DFT results

compound; space group; method; heat of formation [eV/atom]
orthorhombic Fr3FeBr5; Ibam; r2SCAN+U+rVV10; -1.63
maucherite Ni11As8; -; DFT-r2SCAN; -0.31
MgZrAl2; P4/mmm; DFT-r2SCAN; -0.40
orthorhombic NaTl2MnBr5; Cmc2_1; r2SCAN+U+rVV10; -1.20
tetragonal CsRbCaH4; I4mm; DFT-r2SCAN; -0.44
hexagonal CaNi2H6; P6/mmm; DFT-r2SCAN; -0.33
orthorhombic La2Ni2In; Cmmm; DFT-r2SCAN; -0.45
Sr4MgAg3; Pmm2; DFT-r2SCAN; -0.21
Li2ThSb2; P-3m1; r2SCAN+rVV10; -0.90
LaCeAg2Sb4; P4mm; r2SCAN+rVV10; -0.82
rhombohedral Y3Rh4Zn; R-3m; DFT-r2SCAN; -0.76
monoclinic TlCuCdS2; P2/c; r2SCAN+rVV10; -0.46
KAuUTe3; Cmcm; r2SCAN+rVV10; -0.93
tetragonal Mg3Ag5; P4/mmm; DFT-r2SCAN; -0.16
triclinic C6H2Cl3NO2; P-1; r2SCAN+rVV10; -0.12
arsenopyrite-type RhP2; P21/c; DFT-r2SCAN; -0.74
K3GdP2S8; P21; r2SCAN+rVV10; -1.25
tetragonal Pd6ZnBi; P4/mmm; DFT-r2SCAN; -0.29
C15H12O4; P21; r2SCAN+rVV10; -0.20
V5Al; Cmmm; DFT-r2SCAN; -0.15
C2H7MnO8P; P21/c; r2SCAN+U+rVV10; -1.33
tetragonal Na2LiCuO2; P4_2/mnm; DFT-r2SCAN; -1.36
orthorhombic Lu5Au2Te2; Cmce; r2SCAN+rVV10; -1.07
Ba6Pt2HI3; C2/m; r2SCAN+rVV10; -1.21
triclinic C13H11CuN3O2S; P-1; r2SCAN+rVV10; -0.14
tetragonal Ti4CrTc5; P4/mmm; DFT-r2SCAN; -0.41
monoclinic FrCl4F; C2/m; r2SCAN+rVV10; -1.07
tetragonal Sc5Ir4Pt; P4/mmm; DFT-r2SCAN; -1.15
VOF2; C2; r2SCAN+U; -2.86
Cu2MnF8; Fmm2; r2SCAN+U; -2.08
rhombohedral Ti3W(PO4)6; R3; DFT-r2SCAN; -2.65
monoclinic Cs3La2PaS6; C2/m; r2SCAN+rVV10; -2.02